Computed values

the reaction cyclo[C(CH3)(SiI2)CHCHCHCH]* → (MeCp)* + SiI2* on Sc/Si-terminated ScSi(010) (axes c < a < b) was studied in RPBE//rev-vdW-DF2 (remark: a pose with a barely broken bond is lower; the path may rise further; only an estimate, as no saddle converged; a reactant or product has no intact minimum; further bonds break past the saddle), where its forward activation barrier from the adsorbed reactant equals 0.63 eV.
Within r²SCAN+rVV10//rev-vdW-DF2, the reaction AlH(CH3)2* → AlH(CH3)* + CH3* on Al/Ni-terminated NiAl(110) precovered with 3.0 Me-amd per nm² (1.64 nm² cell, Me-amd: N,N'-dimethylacetamidinate) (remark: the same calculation in rev-vdW-DF2 missed its lab check on clean surfaces' barriers; the barrier may be too high, as the path starts above the reactants' lowest state; the layer rearranges into a higher form than its reference, and a lower one may exist) is found to have a forward activation barrier from the adsorbed reactant of 0.62 eV, an activation energy of the reverse reaction from the separately adsorbed products of 1.10 eV and a transition-state energy relative to the gas-phase reactant of -0.81 eV.
CF$_2$C(O)O(a) → CFC(O)O(a) + F(a) on the Ir(100) facet was studied in r²SCAN+rVV10//rev-vdW-DF2 (remark: the same calculation in rev-vdW-DF2 missed its lab check), where its forward activation barrier from the adsorbed reactant equals 0.79 eV.
Within rev-vdW-DF2, the reaction Al(N(CH3)2)(Cp)* → Al(N(CH3)2)* + (Cp)* on Al/Cu-terminated η2-CuAl(001) (axes b < c < a) (remark: this method missed its lab check) is found to have a forward activation barrier from the adsorbed reactant of 0.49 eV.
Within RPBE//rev-vdW-DF2, (CH$_3$)$_3$CNH$_2$* → CH$_3$C(CH$_2$)(CH$_3$)NH$_2$* + H* on Rh(111) precovered with 7.9 CO/nm² (supercell area of 1.01 nm²) (remark: the reactant is unbound in this method, so this means little) is found to have a forward activation barrier from the adsorbed reactant of 0.94 eV.
Within RPBE//rev-vdW-DF2, the reaction Hf(cyclo[CCHCHCHCH])(NH)Cl* → Hf(NH)Cl* + cyclo[CCHCHCHCH]* on Hf/N-terminated HfN(100) (remark: the saddle has no imaginary mode on a rigid slab; a much lower path may exist; DFT didn't follow the whole path) is found to have a forward activation barrier from the adsorbed reactant of 2.47 eV.
Within optB88-vdW//rev-vdW-DF2, the reaction Co(EtCp)2* → Co(cyclo[C(CHCH3)CHCHCHCH])(EtCp)* + H* on Co/Si-terminated CoSi2(110) (remark: the same calculation in rev-vdW-DF2 missed its lab check) is found to have a forward activation barrier from the adsorbed reactant of 1.03 eV and a transition-state energy relative to the gas-phase reactant of -0.86 eV.
the reaction Ti(CH3CH(CH3)O)4* → Ti(CH3CH(CH3)O)3* + CH3CH(CH3)O* on Si-terminated C54-TiSi2(111) precovered with 8.8 Si per nm² (supercell area of 1.82 nm²) was studied in optB88-vdW//rev-vdW-DF2 (remark: the same calculation in rev-vdW-DF2 missed its lab check on clean surfaces' barriers; the search may have missed a lower arrangement of the layer; the path may rise further; only an estimate, as no saddle converged), where its forward activation barrier from the adsorbed reactant equals 0.37 eV and its transition-state energy relative to the gas-phase reactant equals -1.59 eV.
Within r²SCAN+rVV10//rev-vdW-DF2, the Al(CH$_3$)Cl$_2$* → Al(CH$_3$)Cl* + Cl* step on a θ-CuAl$_2$(101) slab with mixed Al/Cu termination (remark: the same calculation in rev-vdW-DF2 missed its lab check) is found to have a forward activation barrier from the adsorbed reactant of 0.07 eV and a transition-state energy relative to the gas-phase reactant of -1.57 eV.
the reaction Al(iPr-amd)I2* → AlI$_2$* + iPr-amd* on Al-terminated Ni$_2$Al$_3$(10$\bar{1}$1) (iPr-amd: N,N'-diisopropylacetamidinate) was studied in RPBE//rev-vdW-DF2 (remark: the barrier may be far too high, as the path may not begin at the reactant's lowest pose; only an estimate, as no saddle converged; the reactant is unbound in this method, so this means little), where its forward activation barrier from the adsorbed reactant equals 0.76 eV.
CHCCCH(ads) → CHCCC(ads) + H(ads) on RuAl(110) with mixed Al/Ru termination was studied in optB88-vdW//rev-vdW-DF2 (remark: the same calculation in rev-vdW-DF2 missed its lab check), where its forward activation barrier from the adsorbed reactant equals 0.93 eV and its transition-state energy relative to the gas-phase reactant equals -2.90 eV.
Within RPBE//rev-vdW-DF2, the reaction SiCl$_2$F$_2$* → SiClF$_2$* + Cl* on Si-terminated ZrSi$_2$(021) (axes c < a < b) (remark: DFT didn't follow the whole path; the reactant is unbound in this method, so this means little) is found to have a forward activation barrier from the adsorbed reactant of 0.59 eV.